DFT results

With r²SCAN+rVV10, we obtain for a tetragonal P4mm KNbO3(001) ferroelectric capacitor with Fe(001) electrodes under short-circuit boundary conditions (symmetric NbO2-terminated film of 17 cation planes, bcc Fe adopting the film's in-plane lattice, abrupt single-domain model, planes counted starting at the interface P points away from) (remark: not checked against measurements) a mean Bader charge per cation in cation plane 13 of 2.87 e, a mean Bader charge per cation in cation plane 14 of 0.83 e, a mean Bader charge per cation in cation plane 15 of 2.85 e, a mean Bader charge per cation in cation plane 16 of 0.83 e and a mean Bader charge per cation in cation plane 17 of 2.28 e.
With PBEsol + Kubo-Greenwood, we obtain for randomly placed Ti atoms on Al sites in Al [Fm-3m] (2.9 per 100 lattice sites, atoms at rest, averaged over directions) a ρ_0 of 14.1 μΩ cm and a specific residual resistivity of the defects ρ_0/c of 4.9 μΩ cm per % of sites.